* BiIn2WO8 (Cmmm): r2SCAN ε$_2$^inter(3 eV) 2.2, ε$_2$^inter(5 eV) 6.4
* intermetallic Sr$_2$Pd$_3$ZnSn$_4$ (P-4m2, No. 115): r2SCAN ε$_2$^inter(3 eV) 5.3, ε$_2$^inter(5 eV) 6.4
* scandium platinum gallium germanide ScPtGaGe (Cmc2$_1$, No. 36): r2SCAN reflectivity at 450 nm 51 %, reflectivity at 550 nm 51 %, reflectivity at 633 nm 53 %, reflectivity at 650 nm 53 %
* strontium iron silicide SrFeSi (P4/nmm, No. 129): r2SCAN+rVV10 N(E$_F$) 0.38 per eV per atom
* Bi2IrS4Br (C2/m): r2SCAN+rVV10 shifted to the HSE06 gap calculated excess of the optical onset over the energy gap 0.79 eV, direct absorption onset at α = 10 μm⁻¹ 2.48 eV, direct contribution to the absorption coefficient at 589 nm 0.00 per μm, theoretical maximum power conversion efficiency of a 0.5 μm thick solar cell from direct absorption 10.2 %
* RbBa(NH$_2$)$_3$ (C2/c, No. 15): r2SCAN energy above the convex hull 2 meV atom⁻¹, E$_{coh}$ per atom 3.37 eV per atom, density 2.99 g cm⁻³
* titanium cobalt phosphide TiCo$_6$P$_4$ (P-6m2, No. 187): r2SCAN average atomic basin volume of titanium from Bader analysis 9.7 Å^3, average atomic basin volume of cobalt from Bader analysis 9.8 Å^3, average atomic basin volume of phosphorus from Bader analysis 13.3 Å^3
* sodium lithium copper oxide Na$_2$LiCuO$_2$ (P4$_2$/mnm, No. 136): r2SCAN average electron effective mass 1.90 m0
* C$_{14}$H$_{10}$N$_2$O (P2$_1$, No. 4): r2SCAN+rVV10 average electron effective mass 4.90 m0
* SrYPt2As2 (P63/mmc): r2SCAN mean atomic volume 22.0 Å³/atom
* intermetallic Ga$_3$Sn (Cmcm, No. 63): r2SCAN occupation n_5p per Sn atom 2.1, normalized first moment of the occupied Sn 5p projected density of states about E$_F$ -3.57 eV
* La12Co5Ru (C2/m): r2SCAN+rVV10 occupation n_4d per Ru atom 7.4, normalized first moment of the occupied Ru 4d projected density of states about E$_F$ -2.13 eV